DFT results

Q: What does r2SCAN give for a (311)-oriented orthorhombic RuPdO$_{4}$ surface [Cmmm, #65]?
A: The work function is 6.17 eV.

Task: estimate the r²SCAN+rVV10 result for a (102)-oriented monoclinic IrSrBa surface [P2$_{1}$/m, #11].
Answer: work function 2.41 eV